According to DFT (r2SCAN), a neutral cadmium vacancy (V_{Cd}) (site 1 of 2) in SnTiCd₂O₆ [R3, No. 146] (simulation box of 40 atoms) has a net μ_spin per cell of 2 Bohr magnetons and a largest atomic spin magnetic moment of 0.367 Bohr magnetons.

According to PBE+D3(BJ), a neutral nitrogen vacancy (V_{N}) (site 1 of 4) in Al₃InN₄ [P3m1, No. 156] (simulation box of 32 atoms) (remark: doubtful) has a net μ_spin per cell of 0.190 Bohr magnetons and a largest atomic spin magnetic moment of 0.032 Bohr magnetons.